At the r²SCAN level, CaTaB4 [P6/mmm] shows a shear modulus of 197 GPa and a Young's modulus of 445 GPa.